First-principles data

Zr2VCrGe2 (zirconium vanadium chromium germanide) (Immm) by r2SCAN+rVV10 (remark: doubtful) => spin polarization around the Fermi energy 14.08 %, max. atomic spin moment m_s 2.750 μ_B
CuAuSn intermetallic (I4/mmm) by MACE-MPA-0 (machine-learned potential) (remark: without LO-TO splitting) => highest-frequency Γ mode without LO–TO splitting 159 cm^-1
Zn2Al2S2Se3 (P-3m1) by HSE06+D3 => calculated E_g (direct) 1.749 eV
copper aluminium ditelluride (CuAlTe2) (Pm) by HSE06+D3 (remark: doubtful; without LO-TO splitting) => highest-frequency Γ mode without LO–TO splitting 357 cm^-1